DFT results

According to optPBE-vdW, a Ge_{Al} center in L21 AlCo2Nb (1/8 substitution) (remark: doubtful: the average over energy may be far from the value at the Fermi level itself, and can even change the other way) has a spin polarisation near the Fermi level of -2.70 %.
According to hybrid DFT (HSE06), the Pd3MnMg2 (10-10) surface (space group P-3m1) (11.4 Å thick layer) (remark: not the ground state; doubtful) has a spin polarisation near the Fermi level of 6.08 %.
According to DFT (PBEsol), the SmCsS2 (11-20) surface (space group R-3m) (4.2 Å thick layer) has a spin polarisation near the Fermi level of 100 % and a maximum local spin moment of 5.196 μB.
At the HISS level, SnCdEu (space group P63mc) shows a spin polarisation near the Fermi level of 38.54 % and a maximum local spin moment of 6.998 μB.
According to r2SCAN+rVV10, a Mn_{Ir} center in ZnCoIrZr (space group F-43m) (1/8 substitution) has a spin polarisation near the Fermi level of -7.24 % and a maximum local spin moment of 3.487 μB.
At the DFT (r2SCAN) level, the Co4ZrHf5 (1 1 0) surface (space group P4/mmm) (4.4 Å thick layer) (remark: doubtful) shows a spin polarisation near the Fermi level of -15.24 %.
According to DFT (PBEsol), a neutral V_{Ti} center in Rh5FeTi2B2 (space group P4/mbm) (supercell size: 40 atoms) (remark: doubtful) has a spin polarisation near the Fermi level of -23.97 % and a net magnetic moment of the simulation cell (spin only) of 16.1 μB.
At the DFT (PBEsol) level, the CuNi2Ru (11-20) surface (space group R3m) (3.8 Å thick layer) shows a spin polarisation near the Fermi level of -42.57 % and a maximum local spin moment of 0.629 μB.
At the DFT (r2SCAN) level, an Al_{Cr} center in CrLa2CaO6 (space group R-3) (1/4 substitution) shows a spin polarisation near the Fermi level of 99.72 %, a net magnetic moment of the simulation cell (spin only) of 5 μB and a maximum local spin moment of 1.524 μB.
According to DFT (r2SCAN), a Co_{Cu} center in Cu (6.25% Co-doped) has a spin polarisation near the Fermi level of -9.46 %, a net magnetic moment of the simulation cell (spin only) of 1.754 μB and a maximum local spin moment of 1.861 μB.
According to hybrid DFT (HSE06), the Mn2YSi2 (1 0 0) surface (space group I4/mmm) (3.8 Å thick layer) (remark: doubtful) has a spin polarisation near the Fermi level of 1.34 %.
At the DFT (r2SCAN) level, a Ni_{Pt} center (next to 6 Pt and 6 Rh) in Pt7Rh2 (space group P-31m) (1/21 substitution) shows a spin polarisation near the Fermi level of -7.71 % and a maximum local spin moment of 1.207 μB.